Calculated properties

compound; space group; functional; E_f [eV/atom]; expt.
MgSO₄·H₂O; C2/c, no. 15; HSE06; -1.74; formation enthalpy = -382.9 kcal/mol for MgSO4(H2O)1 (298 K, crystalline)
AlBeC₂Sc; P3m1, no. 156; r2SCAN; -0.54; -
B₂Co₁₃Y₃; P6/mmm, no. 191; r2SCAN; -0.16; -
F₂Sr; P4₂/mnm, no. 136; HSE06; -3.98; F2Sr (Fm-3m): formation enthalpy = -1214.6 kJ/mol (298 K)
Ru₂S₄Sn; Fd3̄m, no. 227; PBE; -0.33; -
CrGeNi; Pnma, no. 62; r2SCAN; -0.22; -
TaNbC; P3m1; rev-vdW-DF2; -0.59; -
wurtzite BeO; P63mc; r2SCAN+rVV10; -3.02; formation enthalpy = -145.7 kcal/mol (bromellite)
PaRbSe₃; Pnma, no. 62; r2SCAN; -1.62; -
BaPtH4; C2/c; r2SCAN; -0.66; -
Ba2PuNbO6; C2/m; r2SCAN; -3.25; -
CaF₆Ge; Pna2₁, no. 33; HSE06; -3.17; -